First-principles data

With r²SCAN, we obtain for Ga4AlAs5 in #82 a V/N of 22.8 A^3/atom.

With r²SCAN+D3(BJ), we obtain for Ca2V2O7 in P-1 (+1.5% uniaxial strain along [010]) an ε_∞ (isotropic average) of 3.752 and an isotropically averaged refractive index n(λ → ∞) of 1.937.

With EAM (force field), we obtain for TiCuAl3 in #156 a stiffness matrix element C11 of 37.07 GPa, a stiffness matrix element C12 of 78.44 GPa, a stiffness matrix element C13 of 48.93 GPa, a stiffness matrix element C33 of 105.2 GPa and a stiffness matrix element C44 of 4.84 GPa.

With LDA, we obtain for ZnGeSe2 in #156 a hole eff. mass (directional harmonic avg.) of 0.510 m0.